Measurements on AlN (F-43m) find a band gap of 5.34 eV (zincblende). DFT-PBEsol predicts that aluminum nitride (F-43m) has a calculated E<sub>gap</sub> of 3.19 eV.
DFT-HSE06 predicts that the (11-20) surface of GaCuSTe (R3m) (4.0 Å thick film) has a calculated E<sub>gap</sub> of 2.59 eV.